DFT results

AgAlHg2Se4 [I-42m, #121] was studied in LDA, where its ΔHf equals -0.4 eV atom⁻¹. Ag2F6GaHg [C2/m, #12] was studied in r2SCAN+SOC, where its ΔHf equals -1.8 eV atom⁻¹. InAl2NP2 [Imm2] was studied in PBEsol, where its ΔHf equals -0.5 eV atom⁻¹. BiCl6K2Li [R3, #146] was studied in HSE06, where its ΔHf equals -1.7 eV atom⁻¹. GeN4PbSi [Imma, #74] was studied in MS0 (remark: doubtful: it includes the strain energy of another functional's geometry), where its ΔHf equals 0.4 eV atom⁻¹. Cd2Hg5Te7 [R3m, #160] was studied in MS-B86bl (remark: doubtful: it includes the strain energy of another functional's geometry), where its ΔHf equals -0.3 eV atom⁻¹. CN3Nb2V2 [Pm, #6] was studied in MS-B86bl (remark: doubtful: it includes the strain energy of another functional's geometry), where its ΔHf equals -0.8 eV atom⁻¹. Within r2SCAN+SOC, Mo2P3 [P-6m2, #187] is found to have a ΔHf of -0.6 eV atom⁻¹.